First-principles data

At the r²SCAN level, Mg2PdGa in P63/mmc shows an interband imaginary permittivity ε″ at 3 eV of 14 and an interband imaginary permittivity ε″ at 5 eV of 4.7.